Calculated properties

A neutral Mo-on-P antisite in CoMoP2 (P63/mmc) (32-atom cell, from the pure elements) was studied in DFT-r2SCAN, where its formation energy equals 3.41 eV. Within HISS, a (112̄0)-oriented C40 TiSi₂ surface (P6₂22, hexagonal) (3.9 Å thick film) is found to have a density of states within about 0.2 eV of the Fermi energy of 0.396 states/eV per atom. A P(Se) center (6-fold site) in Sb₂Se₂Te (R3m, rhombohedral) (1 in every 14 substituted) was studied in rVV10, where its calculated maximum gap around the Fermi energy equals 0.248 eV and its calculated energy gap between occupied and unoccupied states equals 0.000 eV. a (100)-oriented Ra₂TeF₂ surface (I4/mmm, tetragonal) (8.9 Å thick film) was studied in DFT-r2SCAN, where its mean nearest-neighbor separation equals 2.774 Å, its vertical distance between the film's topmost and bottommost nuclei equals 6.784 Å and its minimum atomic pair distance r_min equals 2.539 Å. A neutral Mo(Al) center (next to 8 Al, 2 Nb and 2 Ti) in TiNbMo₂Al₁₂ (I4/mmm, tetragonal) (32-atom supercell) was studied in DFT-HSE06, where its density of states within about 0.4 eV of the Fermi energy equals 0.213 states/eV per atom. Within MACE-MPA-0 (machine-learned potential), ScHf2Rh4Zn (R-3m) is found to have a softest optical mode frequency at q = 0 (negative if unstable) of 73.99 1/cm. Within DFT-r2SCAN, a neutral Hᵢ center in SrMg₅ (P6/mmm, hexagonal) (supercell size: 72 atoms, chemical potential limit: Mg-rich) is found to have a formation energy of -0.23 eV. Within HISS, a neutral Al-on-Au antisite (12-fold site) in Au7Al3 (P63mc) (40-atom cell) is found to have a density of states within about 0.4 eV of the Fermi energy of 0.242 states/eV per atom.